Relaxed structures from a DFT study of an ordered monolayer of the carboxylic acid C11H5F17O2 (R-COOH → RCOO* + H*, R = 1H,1H,2H,2H-perfluorodecyl, H* on a surface anion) on bare GaN(10-10)

They can include metastable forms, forms that only their symmetry keeps from distorting, and reference structures, such as a clean host or a free molecule. Many lattices were held, and may come from another functional. Learned potentials proposed many of the starting structures, and made any amorphous part.

A slab (11 C, 17 F, 16 Ga, 5 H, 16 N and 2 O atoms), relaxed in rev-vdW-DF2 with the first 16 atoms held:
67
Lattice="0.3234 6.0632 0 -5.2608 3.0316 0 0 0 42" pbc="T T F"
N -4.797 5.507 1
N -2.005 7.022 1
Ga -3.942 3.932 1.248
Ga -1.15 5.448 1.248
Ga -1.228 2.262 1.797
Ga -3.697 6.809 1.797
N -2.155 3.97 1.881
N -4.624 8.518 1.881
N -0.935 1.723 3.729
N -3.404 6.27 3.729
Ga -0.011 0.02 3.779
Ga -2.48 4.567 3.779
N -3.561 3.231 4.649
N -0.769 4.747 4.649
Ga -5.098 6.062 4.622
Ga -2.306 7.578 4.622
Ga -3.867 3.791 6.516
Ga -1.077 5.313 6.514
N -4.791 5.513 6.496
N -2.014 7.027 6.494
Ga -1.241 2.288 7.393
N -2.169 4.009 7.442
Ga -3.701 6.823 7.437
N -4.641 8.53 7.433
N -0.93 1.708 9.225
Ga -5.209 3.054 9.299
Ga -2.527 4.522 9.329
N -3.395 6.27 9.355
Ga -2.642 1.63 10.143
Ga 0.121 3.027 10.126
N -3.578 3.241 10.241
N -0.764 4.736 10.156
H -0.934 5.025 11.129
O -1.513 7.116 11.909
O -0.017 2.429 11.989
C -0.715 1.434 12.397
H -3.333 3.975 13.132
H 0.129 5.63 13.245
C -0.179 0.627 13.553
C -4.034 4.084 13.977
H -4.027 5.138 14.293
H -0.899 0.712 14.385
F -3.047 7.977 14.709
F -1.221 3.531 14.827
C -3.557 3.224 15.127
C -2.214 3.712 15.766
F -2.319 5.053 16.011
F -4.513 3.188 16.123
F -1.683 1.653 16.827
F -4.702 6.321 16.838
C -1.796 2.99 17.096
C -0.451 3.493 17.737
F -2.785 3.175 18.016
F -0.567 4.828 17.984
F 0.06 1.439 18.836
F -2.977 6.129 18.869
C -0.073 2.772 19.086
C -4.005 6.324 19.748
F -1.089 2.959 19.979
F -4.124 7.66 19.998
F -3.489 4.278 20.881
F -1.259 5.994 20.939
C -3.637 5.616 21.098
C -2.317 6.129 21.77
F -4.643 5.81 22.001
F -2.427 7.425 22.131
F -2.091 5.386 22.877

A slab (11 C, 17 F, 16 Ga, 5 H, 16 N and 2 O atoms), relaxed in rev-vdW-DF2 with the first 16 atoms held:
67
Lattice="5.5842 3.0316 0 -2.4687 4.5474 0 0 0 42" pbc="T T F"
N 0.464 2.475 1
N 3.256 3.991 1
Ga 1.319 0.9 1.248
Ga 4.111 2.416 1.248
Ga -1.228 2.262 1.797
Ga 1.564 3.777 1.797
N -2.155 3.97 1.881
N 0.637 5.486 1.881
N -0.935 1.723 3.729
N 1.857 3.239 3.729
Ga -0.011 0.02 3.779
Ga 2.781 1.536 3.779
Ga 0.163 3.03 4.622
Ga 2.955 4.546 4.622
N -0.769 4.747 4.649
N 2.023 6.263 4.649
Ga 1.39 0.756 6.517
Ga 4.19 2.285 6.512
N 0.449 2.471 6.496
N 3.265 4.003 6.493
Ga 1.554 3.796 7.382
Ga 4.344 5.312 7.445
N 0.633 5.514 7.419
N 3.406 7.026 7.455
N 1.861 3.223 9.216
Ga 0.06 0.033 9.34
Ga 2.737 1.488 9.287
N -0.932 1.716 9.358
Ga 0.144 3.151 10.126
Ga 2.912 4.529 10.132
N -0.764 4.771 10.224
N 2.03 6.241 10.176
H 1.867 6.537 11.148
O 2.918 3.706 11.931
O 0.828 2.785 11.962
C 2.014 2.905 12.397
H -1.099 4.776 13.041
H 0.961 6.184 13.351
C 2.431 2.052 13.568
C 1.415 0.949 13.875
H 0.414 1.386 14.002
H 2.566 2.726 14.431
F 3.828 5.741 14.721
F 0.533 4.115 14.998
C -0.676 4.785 15.151
F 5.091 2.829 15.613
C -1.734 3.738 15.636
F 1.977 1.157 16.16
F 2.921 4.118 16.719
F -0.281 2.51 17.052
C -1.491 3.146 17.07
C 2.995 5.175 17.582
F 1.8 5.829 17.585
F -1.439 4.178 17.957
F 2.118 2.538 18.748
F 4.455 3.975 19.038
C 3.254 4.623 19.033
F 0.941 4.256 19.517
C 2.154 3.631 19.563
F 3.316 5.682 19.89
F 1.235 1.023 20.808
C 2.381 3.137 21.033
F 3.591 2.51 21.115
C 1.3 2.137 21.568
F 0.081 2.719 21.6
F 2.379 4.209 21.878
F 1.643 1.781 22.827

A slab (11 C, 17 F, 16 Ga, 5 H, 16 N and 2 O atoms), relaxed in rev-vdW-DF2 with the first 16 atoms held:
67
Lattice="0.3234 6.0632 0 -5.2608 3.0316 0 0 0 42" pbc="T T F"
N -4.797 5.507 1
N -2.005 7.022 1
Ga -3.942 3.932 1.248
Ga -1.15 5.448 1.248
Ga -1.228 2.262 1.797
Ga -3.697 6.809 1.797
N -2.155 3.97 1.881
N -4.624 8.518 1.881
N -0.935 1.723 3.729
N -3.404 6.27 3.729
Ga -0.011 0.02 3.779
Ga -2.48 4.567 3.779
N -3.561 3.231 4.649
N -0.769 4.747 4.649
Ga -5.098 6.062 4.622
Ga -2.306 7.578 4.622
Ga -3.87 3.799 6.511
Ga -1.073 5.307 6.516
N -4.797 5.517 6.495
N -2.014 7.02 6.494
Ga -1.246 2.287 7.392
N -2.182 4.003 7.44
Ga -3.705 6.822 7.436
N -4.625 8.54 7.429
N -0.929 1.71 9.224
Ga -2.42 4.582 9.326
Ga 0.278 6.035 9.294
N -3.411 6.263 9.353
Ga -2.602 1.537 10.141
Ga 0.065 3.113 10.126
N -3.555 3.215 10.159
N -0.772 4.772 10.228
H -3.709 3.517 11.13
O 0.081 2.165 11.909
O -2.032 1.303 12.006
C -0.823 1.418 12.419
H -0.099 5.578 13.195
H -3.537 3.929 13.406
C -0.426 0.551 13.589
C -4.328 3.973 14.171
H -0.903 6.655 14.345
H -4.356 5.008 14.546
F -3.439 7.823 14.864
F -1.58 3.335 15.029
C -3.921 3.064 15.308
C -2.574 3.511 15.97
F -2.661 4.849 16.241
F -4.9 3.036 16.278
F -2.051 1.43 16.985
F -5.071 6.097 17.027
C -2.164 2.76 17.282
C -0.819 3.256 17.931
F -3.158 2.925 18.201
F -0.933 4.588 18.194
F -0.315 1.189 19.008
F -3.344 5.87 19.043
C -0.44 2.521 19.269
C -4.367 6.062 19.929
F -1.452 2.705 20.166
F -4.479 7.396 20.189
F -3.843 4.007 21.038
F -1.617 5.724 21.107
C -3.994 5.342 21.27
C -2.673 5.852 21.941
F -4.998 5.525 22.177
F -2.785 7.145 22.312
F -2.443 5.103 23.043

A slab (22 C, 34 F, 40 Ga, 10 H, 40 N and 4 O atoms), relaxed in rev-vdW-DF2 with the first 40 atoms held:
150
Lattice="-13.6372 -1.5158 0 -0.3234 -6.0632 0 0 0 42" pbc="T T F"
N -5.444 -6.62 1
N -13.497 -5.104 1
N -2.652 -5.104 1
N -10.705 -3.588 1
N -7.912 -2.072 1
Ga -12.642 -6.679 1.248
Ga -9.85 -5.163 1.248
Ga -7.057 -3.647 1.248
Ga -4.265 -2.131 1.248
Ga -1.473 -0.616 1.248
Ga -4.343 -5.317 1.797
Ga -12.396 -3.802 1.797
Ga -1.551 -3.802 1.797
Ga -9.604 -2.286 1.797
Ga -6.812 -0.77 1.797
N -10.855 -6.64 1.881
N -8.063 -5.125 1.881
N -5.271 -3.609 1.881
N -13.324 -2.093 1.881
N -2.479 -2.093 1.881
N -4.051 -5.856 3.729
N -12.104 -4.341 3.729
N -1.259 -4.341 3.729
N -9.312 -2.825 3.729
N -6.519 -1.309 3.729
Ga -11.179 -6.043 3.779
Ga -0.334 -6.043 3.779
Ga -8.387 -4.527 3.779
Ga -5.595 -3.012 3.779
Ga -2.803 -1.496 3.779
N -12.261 -7.38 4.649
Ga -5.745 -6.065 4.622
N -9.469 -5.864 4.649
Ga -2.953 -4.549 4.622
N -6.677 -4.348 4.649
Ga -11.006 -3.033 4.622
Ga -0.161 -3.033 4.622
N -3.885 -2.832 4.649
Ga -8.214 -1.517 4.622
N -1.093 -1.316 4.649
Ga -12.572 -6.815 6.511
N -5.448 -6.612 6.487
Ga -9.765 -5.316 6.526
N -13.504 -5.102 6.492
N -2.641 -5.097 6.491
Ga -6.986 -3.787 6.526
N -10.705 -3.598 6.487
Ga -4.192 -2.263 6.511
N -7.914 -2.063 6.516
Ga -1.397 -0.756 6.515
Ga -7.137 -6.791 7.421
N -10.876 -6.642 7.433
Ga -4.354 -5.285 7.384
Ga -12.412 -3.779 7.393
Ga -1.555 -3.785 7.431
N -5.28 -3.567 7.433
Ga -9.621 -2.294 7.414
N -13.336 -2.058 7.443
N -2.494 -2.078 7.429
N -8.082 -5.09 7.456
N -4.037 -5.862 9.21
N -12.105 -4.367 9.226
Ga -11.138 -6.054 9.293
N -1.244 -4.338 9.343
Ga -5.642 -3.057 9.318
N -9.324 -2.865 9.334
Ga -2.742 -1.483 9.293
N -6.485 -1.304 9.332
Ga -0.06 -0.026 9.327
Ga -8.345 -4.57 9.414
Ga -8.279 -1.398 9.968
Ga -5.743 -5.936 10.136
Ga -2.993 -4.536 10.107
Ga -11.052 -3.064 10.148
Ga -0.186 -2.911 10.136
N -3.878 -2.829 10.143
N -9.49 -5.878 10.219
N -6.669 -4.329 10.24
N -11.932 -1.35 10.173
N -1.114 -1.299 10.239
H -12.438 -7.117 11.14
H -4.041 -2.554 11.121
O -4.934 -6.473 11.902
O -13.052 -4.985 11.909
O -3.116 -5.086 11.972
O -11.119 -3.772 11.984
C -3.863 -6.021 12.431
C -11.889 -4.717 12.377
H -9.377 -5.703 12.74
H -1.043 -0.834 13.125
H -11.797 -6.631 13.26
C -11.419 -5.621 13.491
C -9.901 -5.648 13.711
H -3.456 -1.622 13.743
C -3.12 -0.573 13.737
F -9.578 -1.957 13.808
F -7.015 -1.313 13.82
C -1.612 -0.462 13.995
H -1.64 -5.481 14.18
H -9.555 -4.748 14.24
H -11.945 -5.317 14.411
C -9.561 -6.879 14.522
H -4.012 -6.126 14.533
F -12.578 -2.869 14.731
F -1.478 -2.647 14.904
C -7.74 -0.971 14.934
F -5.708 -3.413 15.231
C -1.281 -1.305 15.203
F -7.605 -5.828 15.39
F -10.308 -6.909 15.692
F -8.238 -3.148 15.796
C -13.472 -2.652 15.758
F -5.18 -1.414 16.039
C -7.487 -2.039 16.057
F -13.66 -7.421 16.164
C -5.993 -2.497 16.207
F -2.135 -0.991 16.243
F -13.164 -4.894 16.446
F -10.757 -3.854 16.666
C -13.105 -3.618 16.936
F -3.404 -3.319 16.903
F -4.582 -5.185 17.103
F -7.885 -1.505 17.249
C -11.688 -3.435 17.577
C -5.685 -3.134 17.61
C -4.348 -3.957 17.654
F -6.71 -3.973 17.941
F -11.466 -2.124 17.864
F -0.393 -1.962 17.931
F -1.649 -4.945 18.327
F -9.537 -5.486 18.436
F -5.613 -2.129 18.531
F -12.164 -5.463 18.779
C -11.524 -4.265 18.91
F -2.785 -0.392 18.994
C -3.777 -4.153 19.099
F -9.321 -3.39 19.142
C -2.636 -5.213 19.214
C -10.034 -4.545 19.291
F -3.27 -2.969 19.54
F -4.791 -4.543 19.927
F -12.106 -3.561 19.926
F -8.17 -0.946 20.404
F -2.119 -5.163 20.462
F -7.465 -5.07 20.573
C -9.852 -5.056 20.764
C -8.506 -5.808 21.02
F -10.865 -5.916 21.082
F -9.9 -3.986 21.607
F -8.361 -6.007 22.349

A slab (22 C, 34 F, 40 Ga, 10 H, 40 N and 4 O atoms), relaxed in rev-vdW-DF2 with the first 40 atoms held:
150
Lattice="-2.1454 10.6106 0 -8.053 1.5158 0 0 0 42" pbc="T T F"
N -2.328 0.959 1
N -7.589 3.991 1
N -4.797 5.507 1
N -2.005 7.022 1
N -7.266 10.054 1
Ga -6.734 2.416 1.248
Ga -3.942 3.932 1.248
Ga -1.15 5.448 1.248
Ga -6.411 8.479 1.248
Ga -3.619 9.995 1.248
Ga -1.228 2.262 1.797
Ga -6.489 5.293 1.797
Ga -3.697 6.809 1.797
Ga -8.957 9.841 1.797
Ga -6.165 11.357 1.797
N -4.948 2.455 1.881
N -2.155 3.97 1.881
N -7.416 7.002 1.881
N -4.624 8.518 1.881
N -9.885 11.549 1.881
N -0.935 1.723 3.729
N -6.196 4.754 3.729
N -3.404 6.27 3.729
N -8.665 9.302 3.729
N -5.873 10.818 3.729
Ga -0.011 0.02 3.779
Ga -5.272 3.052 3.779
Ga -2.48 4.567 3.779
Ga -7.74 7.599 3.779
Ga -4.948 9.115 3.779
Ga -2.63 1.514 4.622
N -6.354 1.715 4.649
N -3.561 3.231 4.649
Ga -7.89 4.546 4.622
Ga -5.098 6.062 4.622
N -8.822 6.263 4.649
Ga -2.306 7.578 4.622
N -6.03 7.778 4.649
N -3.238 9.294 4.649
Ga -7.567 10.609 4.622
N -2.318 0.966 6.494
Ga -6.664 2.273 6.524
Ga -3.864 3.79 6.516
N -7.602 3.99 6.492
Ga -1.075 5.303 6.521
N -4.796 5.508 6.486
N -2 7.03 6.518
Ga -6.343 8.345 6.508
Ga -3.531 9.859 6.524
N -7.272 10.058 6.49
Ga -4.028 0.771 7.388
Ga -1.229 2.271 7.448
N -4.954 2.482 7.428
N -2.176 3.988 7.449
Ga -6.506 5.311 7.388
Ga -3.715 6.82 7.403
N -7.426 7.035 7.43
N -4.643 8.53 7.422
Ga -8.958 9.887 7.431
N -9.903 11.587 7.464
N -6.202 4.73 9.219
N -5.856 10.808 9.222
Ga -5.329 2.993 9.306
Ga -2.406 4.567 9.333
N -3.412 6.245 9.325
Ga -7.788 7.549 9.312
Ga -4.899 9.12 9.279
N -8.624 9.303 9.345
Ga -8.023 1.514 9.426
N -0.921 1.72 9.359
Ga -2.369 7.713 9.98
Ga -2.667 1.532 10.116
Ga -7.91 4.656 10.147
Ga -5.153 6.044 10.107
N -6.021 7.757 10.137
N -6.336 1.718 10.249
N -3.57 3.236 10.169
N -8.825 6.283 10.229
N -3.262 9.295 10.223
Ga -7.555 10.725 10.166
H -6.207 8.055 11.104
H -3.717 3.481 11.159
O -6.647 10.071 11.901
O -2.755 0.917 11.966
O -7.248 4.359 12.002
O -5.26 5.493 11.993
C -5.493 10.443 12.308
C -6.26 4.914 12.57
H -4.636 8.562 12.655
H -2.809 10.346 12.733
C -4.746 9.501 13.227
F -2.214 7.945 13.416
C -3.366 10.026 13.628
F -8.532 11.566 14.004
F -3.752 3.527 14.058
C -6.317 4.961 14.079
H -5.378 9.271 14.096
H -4.464 6.104 14.169
H -1.314 0.28 14.305
H -7.128 5.68 14.296
C -2.561 8.945 14.315
H -6.688 3.99 14.444
C -5.044 5.409 14.794
F -7.969 9.025 14.831
F -2.073 5.361 15.041
C -9.302 10.993 14.98
C -4.155 4.243 15.17
F -3.313 8.331 15.304
F -6.353 11.104 15.611
F -1.593 2.717 15.734
H -5.302 5.931 15.725
C -8.43 9.933 15.746
C -2.878 4.712 15.941
F -9.672 11.973 15.866
F -4.854 3.359 15.973
F -5.952 8.475 16.476
C -7.192 10.52 16.523
F -8.007 6.313 16.561
C -2.031 3.616 16.67
F -9.219 9.287 16.654
F -3.285 5.612 16.892
F -4.265 10.566 17.172
F -7.518 3.717 17.306
C -6.375 9.449 17.341
F -7.626 11.464 17.4
C -8.838 5.693 17.458
F -2.829 2.97 17.568
F -3.891 7.966 18.088
C -5.116 10.021 18.093
C -8.002 4.603 18.224
F -5.966 5.857 18.188
F -7.199 8.887 18.27
F -1.216 5.096 18.365
F -2.16 10.023 18.797
F -5.424 3.219 18.873
C -4.317 8.955 18.921
C -6.79 5.178 19.047
F -5.525 10.999 18.953
F -0.771 2.43 19.092
C -3.052 9.499 19.666
C -5.927 4.098 19.785
F -3.85 5.321 19.789
F -5.137 8.417 19.873
F -7.263 6.049 19.983
F -2.466 8.461 20.307
C -4.712 4.664 20.596
F -3.387 10.437 20.576
F -6.719 3.42 20.668
F -4.062 3.619 21.158
F -5.121 5.498 21.574

A slab (22 C, 34 F, 40 Ga, 10 H, 40 N and 4 O atoms), relaxed in rev-vdW-DF2 with the first 40 atoms held:
150
Lattice="-13.6372 -1.5158 0 -0.3234 -6.0632 0 0 0 42" pbc="T T F"
N -5.444 -6.62 1
N -13.497 -5.104 1
N -2.652 -5.104 1
N -10.705 -3.588 1
N -7.912 -2.072 1
Ga -12.642 -6.679 1.248
Ga -9.85 -5.163 1.248
Ga -7.057 -3.647 1.248
Ga -4.265 -2.131 1.248
Ga -1.473 -0.616 1.248
Ga -4.343 -5.317 1.797
Ga -12.396 -3.802 1.797
Ga -1.551 -3.802 1.797
Ga -9.604 -2.286 1.797
Ga -6.812 -0.77 1.797
N -10.855 -6.64 1.881
N -8.063 -5.125 1.881
N -5.271 -3.609 1.881
N -13.324 -2.093 1.881
N -2.479 -2.093 1.881
N -4.051 -5.856 3.729
N -12.104 -4.341 3.729
N -1.259 -4.341 3.729
N -9.312 -2.825 3.729
N -6.519 -1.309 3.729
Ga -11.179 -6.043 3.779
Ga -0.334 -6.043 3.779
Ga -8.387 -4.527 3.779
Ga -5.595 -3.012 3.779
Ga -2.803 -1.496 3.779
N -12.261 -7.38 4.649
Ga -5.745 -6.065 4.622
N -9.469 -5.864 4.649
Ga -2.953 -4.549 4.622
N -6.677 -4.348 4.649
Ga -11.006 -3.033 4.622
Ga -0.161 -3.033 4.622
N -3.885 -2.832 4.649
Ga -8.214 -1.517 4.622
N -1.093 -1.316 4.649
Ga -12.567 -6.818 6.518
N -5.446 -6.621 6.49
Ga -9.772 -5.312 6.524
N -13.506 -5.105 6.49
N -2.651 -5.094 6.492
Ga -6.986 -3.778 6.516
N -10.701 -3.592 6.489
Ga -4.185 -2.275 6.517
N -7.919 -2.062 6.519
Ga -1.398 -0.75 6.511
Ga -7.134 -6.804 7.415
N -10.868 -6.622 7.428
Ga -4.354 -5.292 7.392
Ga -12.409 -3.784 7.4
Ga -1.557 -3.787 7.43
N -5.298 -3.579 7.443
Ga -9.638 -2.273 7.42
N -13.349 -2.067 7.432
N -2.482 -2.07 7.429
N -8.063 -5.091 7.451
N -4.04 -5.863 9.224
N -12.097 -4.36 9.227
Ga -13.903 -7.548 9.317
Ga -11.179 -6.089 9.346
Ga -8.425 -4.57 9.332
N -1.26 -4.349 9.334
Ga -5.521 -3.01 9.329
N -9.329 -2.862 9.34
Ga -2.835 -1.54 9.296
N -6.49 -1.313 9.345
Ga -8.303 -1.388 9.951
Ga -13.776 -4.521 10.128
Ga -3.029 -4.462 10.116
N -1.091 -1.325 10.15
N -12.263 -7.376 10.214
Ga -5.694 -6.03 10.159
N -9.478 -5.865 10.2
N -6.67 -4.358 10.191
Ga -11.11 -2.978 10.165
N -3.882 -2.808 10.227
H -1.232 -1.034 11.126
H -6.809 -4.085 11.175
O -3.006 -5.337 11.92
O -11.123 -3.922 11.944
O -5.124 -6.196 12.038
O -13.232 -4.777 11.972
C -11.982 -4.787 12.31
H -11.707 -6.801 12.358
C -3.959 -5.949 12.513
H -9.454 -5.578 12.811
F -8.979 -1.998 12.823
C -11.556 -5.986 13.102
H -2.096 -2.086 13.478
H -1.212 -0.533 13.524
C -10.117 -5.953 13.608
C -3.674 -6.412 13.924
H -12.286 -6.172 13.902
C -9.328 -1.285 13.973
C -2.019 -1.115 13.996
H -4.188 -0.959 14.281
F -7.016 -0.796 14.251
H -10.017 -5.293 14.482
F -7.64 -3.629 14.494
H -3.611 -5.505 14.553
F -10.326 -2.016 14.59
F -13.04 -3.373 14.748
C -8.097 -1.312 14.927
F -0.753 -3.556 15.238
F -5.326 -2.984 15.318
C -1.625 -1.362 15.436
C -7.697 -2.71 15.507
C -0.384 -2.286 15.606
F -8.706 -6.562 15.991
F -2.669 -1.946 16.126
F -1.338 -0.165 16.067
F -11.83 -5.429 16.229
C -6.297 -2.715 16.247
F -8.666 -3.098 16.385
F -6.053 -1.488 16.782
F -6.681 -4.956 16.889
F -4.032 -4.683 17.031
C -13.408 -3.836 17.053
F -12.606 -2.741 17.198
C -12.557 -5.118 17.349
C -6.212 -3.779 17.392
F -13.407 -6.145 17.626
F -10.748 -7.149 18.039
C -4.775 -4.016 17.968
F -0.772 -2.26 17.976
F -10.496 -4.203 18.111
F -4.196 -2.808 18.216
F -7.009 -3.371 18.422
C -11.553 -4.952 18.542
F -2.694 -0.37 18.842
C -11.004 -6.317 19.091
F -8.647 -5.955 19.06
F -5.626 -5.893 19.205
C -4.757 -4.843 19.301
F -2.405 -4.461 19.602
F -12.182 -4.293 19.559
C -3.353 -5.425 19.671
F -11.959 -6.889 19.882
C -9.684 -6.162 19.921
F -9.072 -2.469 20.069
F -5.154 -4.033 20.323
F -9.797 -5.085 20.753
C -9.002 -1.336 20.803
F -3.399 -5.903 20.934
F -7.739 -1.193 21.264
F -9.837 -1.439 21.858

A slab (11 C, 17 F, 24 Ga, 5 H, 24 N and 2 O atoms), relaxed in rev-vdW-DF2 with the first 24 atoms held:
83
Lattice="-8.053 1.5158 0 -0.3234 -6.0632 0 0 0 42" pbc="T T F"
N -2.652 -5.104 1
N -7.912 -2.072 1
N -5.12 -0.557 1
Ga -7.057 -3.647 1.248
Ga -4.265 -2.131 1.248
Ga -1.473 -0.616 1.248
Ga -1.551 -3.802 1.797
Ga -6.812 -0.77 1.797
Ga -4.02 0.746 1.797
N -5.271 -3.609 1.881
N -2.479 -2.093 1.881
N -7.74 0.939 1.881
N -1.259 -4.341 3.729
N -6.519 -1.309 3.729
N -3.727 0.207 3.729
Ga -0.334 -6.043 3.779
Ga -5.595 -3.012 3.779
Ga -2.803 -1.496 3.779
Ga -2.953 -4.549 4.622
N -6.677 -4.348 4.649
N -3.885 -2.832 4.649
Ga -8.214 -1.517 4.622
N -1.093 -1.316 4.649
Ga -5.422 -0.001 4.622
N -2.654 -5.104 6.488
Ga -6.978 -3.795 6.523
Ga -4.191 -2.263 6.515
N -7.909 -2.075 6.488
Ga -1.395 -0.758 6.519
N -5.126 -0.548 6.514
Ga -4.342 -5.289 7.41
Ga -1.558 -3.784 7.402
N -5.272 -3.575 7.448
N -2.503 -2.07 7.437
Ga -6.842 -0.756 7.417
N -7.752 0.959 7.427
N -1.247 -4.353 9.23
Ga -5.628 -3.051 9.33
Ga -2.722 -1.497 9.323
N -6.534 -1.343 9.332
Ga -0.004 -0.022 9.345
N -3.7 0.197 9.328
Ga -5.504 0.128 9.945
Ga -2.913 -4.518 10.148
N -6.681 -4.348 10.195
Ga -0.252 -2.966 10.16
N -3.878 -2.841 10.185
N -1.089 -1.305 10.22
H -4.002 -2.571 11.172
O -0.242 -3.888 11.944
O -2.33 -4.792 11.979
C -1.083 -4.767 12.318
H -0.514 -0.729 12.465
H -6.603 -3.995 12.72
F -6.112 -0.443 12.742
C -0.627 -5.937 13.144
C -7.21 -4.379 13.556
F -3.745 -1.411 13.776
C -6.378 0.301 13.898
H -0.98 0.007 14.003
F -4.491 -4.921 14.124
H -7.06 -3.721 14.427
F -7.316 -0.422 14.605
C -5.069 0.315 14.742
C -4.374 -1.083 14.946
F -1.933 -2.768 15.096
F -5.323 -2.029 15.209
F -2.413 -0.12 15.894
F -5.382 0.854 15.963
C -3.326 -1.116 16.118
C -2.551 -2.474 16.277
F -0.485 -4.476 16.489
F -3.461 -3.451 16.563
F -0.474 -1.604 17.093
F -3.976 -0.868 17.289
C -1.469 -2.48 17.419
C -0.832 -3.893 17.678
F -6.568 -1.778 17.92
F -1.751 -4.681 18.304
C -7.598 -2.36 18.568
F -2.044 -2.07 18.587
F -7.26 -3.637 18.855
F -7.823 -1.698 19.724

A slab (11 C, 17 F, 24 Ga, 5 H, 24 N and 2 O atoms), relaxed in rev-vdW-DF2 with the first 24 atoms held:
83
Lattice="8.3763 4.5474 0 -2.4687 4.5474 0 0 0 42" pbc="T T F"
N 0.464 2.475 1
N 3.256 3.991 1
N 6.048 5.507 1
Ga 1.319 0.9 1.248
Ga 4.111 2.416 1.248
Ga 6.903 3.932 1.248
Ga -1.228 2.262 1.797
Ga 1.564 3.777 1.797
Ga 4.356 5.293 1.797
N -2.155 3.97 1.881
N 0.637 5.486 1.881
N 3.429 7.002 1.881
N -0.935 1.723 3.729
N 1.857 3.239 3.729
N 4.649 4.754 3.729
Ga -0.011 0.02 3.779
Ga 2.781 1.536 3.779
Ga 5.573 3.052 3.779
Ga 0.163 3.03 4.622
Ga 2.955 4.546 4.622
N -0.769 4.747 4.649
Ga 5.747 6.062 4.622
N 2.023 6.263 4.649
N 4.815 7.778 4.649
Ga 1.389 0.761 6.507
Ga 4.198 2.279 6.52
N 0.454 2.471 6.484
N 3.262 3.994 6.488
N 6.048 5.511 6.517
Ga 4.506 8.332 6.53
Ga -1.228 2.286 7.417
Ga 1.551 3.796 7.378
Ga 4.332 5.314 7.426
N 0.614 5.501 7.409
N -2.159 4 7.453
N 3.414 7.032 7.453
N 1.86 3.218 9.207
N -0.905 1.712 9.342
N 4.637 4.731 9.335
Ga 0.381 6.093 9.273
Ga 5.869 9.059 9.335
Ga 3.1 7.562 9.405
Ga 5.664 6.188 9.987
Ga 2.85 4.633 10.1
Ga 0.216 3.052 10.156
N -0.743 4.719 10.178
N 1.99 6.273 10.207
N 4.81 7.786 10.233
H -0.914 5.031 11.144
O 0.928 2.511 11.936
O 2.727 3.897 11.931
C 2.086 2.896 12.37
H 2.233 6.599 12.591
H 0.05 5.578 13.337
C 2.731 2.102 13.489
C 4.23 2.412 13.523
H 4.361 3.502 13.55
F 4.632 6.221 13.688
H 2.235 2.387 14.435
F 6.479 3.661 14.465
F 2.468 5.015 14.742
C 2.488 6.403 14.715
C 3.99 6.864 14.722
F 7.005 6.335 15.117
F -2.048 3.85 15.563
F 1.892 6.819 15.889
C 4.802 6.605 16.034
C 6.299 7.104 15.999
F 4.795 5.262 16.275
F 0.827 1.838 16.7
F 0.35 4.005 16.69
F 4.179 7.248 17.066
C 0.17 2.834 17.369
C 7.011 7.046 17.402
F 6.852 5.791 17.914
F 2.705 4.273 18.042
F 6.408 7.948 18.23
F 3.012 2.109 18.291
C 0.823 2.977 18.788
C 2.374 3.191 18.78
F 0.278 4.046 19.434
F 0.569 1.845 19.509
F 2.781 3.392 20.054

A slab (11 C, 17 F, 24 Ga, 5 H, 24 N and 2 O atoms), relaxed in rev-vdW-DF2 with the first 24 atoms held:
83
Lattice="-8.053 1.5158 0 -0.3234 -6.0632 0 0 0 42" pbc="T T F"
N -2.652 -5.104 1
N -7.912 -2.072 1
N -5.12 -0.557 1
Ga -7.057 -3.647 1.248
Ga -4.265 -2.131 1.248
Ga -1.473 -0.616 1.248
Ga -1.551 -3.802 1.797
Ga -6.812 -0.77 1.797
Ga -4.02 0.746 1.797
N -5.271 -3.609 1.881
N -2.479 -2.093 1.881
N -7.74 0.939 1.881
N -1.259 -4.341 3.729
N -6.519 -1.309 3.729
N -3.727 0.207 3.729
Ga -0.334 -6.043 3.779
Ga -5.595 -3.012 3.779
Ga -2.803 -1.496 3.779
Ga -2.953 -4.549 4.622
N -6.677 -4.348 4.649
N -3.885 -2.832 4.649
Ga -8.214 -1.517 4.622
N -1.093 -1.316 4.649
Ga -5.422 -0.001 4.622
N -2.656 -5.098 6.487
Ga -6.971 -3.796 6.524
Ga -4.193 -2.272 6.526
N -7.909 -2.079 6.484
Ga -1.402 -0.75 6.51
N -5.117 -0.546 6.514
Ga -4.344 -5.275 7.423
Ga -1.564 -3.773 7.388
N -2.487 -2.054 7.436
Ga -6.826 -0.772 7.409
N -7.757 0.943 7.429
N -5.288 -3.574 7.457
N -1.251 -4.355 9.216
Ga -8.343 -4.524 9.288
Ga -2.851 -1.544 9.322
N -6.526 -1.34 9.325
N -3.69 0.211 9.335
Ga -5.554 -3.048 9.414
Ga -5.487 0.125 9.966
Ga -2.958 -4.421 10.147
Ga -0.208 -3.038 10.124
N -6.697 -4.355 10.22
N -3.879 -2.811 10.246
N -1.087 -1.326 10.157
H -1.256 -1.047 11.133
O -2.161 -4.956 11.918
O -0.295 -3.635 11.974
C -1.067 -4.547 12.441
H -6.929 -4.46 12.641
F -4.773 -0.208 13.591
C -0.628 -5.208 13.721
C -7.2 -4.122 13.658
H -6.534 -3.286 13.912
H -0.966 -0.002 13.902
F -7.414 -0.293 14.243
H -0.781 -4.491 14.545
C -6.664 0.808 14.632
C -5.187 0.334 14.786
F -4.742 -4.629 15.05
F -3.358 -2.246 14.963
F -5.822 -1.754 15.749
F -2.58 -0.342 15.773
C -4.943 -0.722 15.919
F -7.108 1.172 15.893
C -3.494 -1.333 15.97
F -2.163 -4.064 16.638
F -0.894 -2.249 16.692
F -5.187 -0.125 17.123
C -1.891 -2.921 17.335
C -3.182 -2.031 17.347
F -4.245 -2.819 17.683
F -7.32 -2.608 17.952
F -3.021 -1.065 18.296
F -0.816 -5.628 18.371
C -0.295 -4.45 18.768
C -1.378 -3.321 18.761
F -0.825 -2.229 19.358
F -2.434 -3.755 19.51
F -7.878 -3.073 20.027
